DFT results

Calculations on Nb₂TaN₅ [Cmc2₁, orthorhombic] with DFT-PBEsol yield a CBM effective mass of 0.38 m0.